Simulation summary

Compound & System & Functional & Remark & Trap energy E$_{T}$ − E$_{V}$ for the -1/-2 transition, with E$_{V}$ of 4H-SiC [eV] \\
\hline
C on Si's site near the interface of SiO2 on 4H-SiC(11-20) & 2.1 Å into the amorphous SiO2 from interface 2, at a site bonded to 4 O & TASK & one site in one model; includes a wider rearrangement of the stack; its rebonding leaves an atom further out short of a bond; involves a charge that breaks a bond of the interface's own; not converged with the cell's size; its depth differs with its charge; the same calculation in HSE06 missed its lab check & 1.71 \\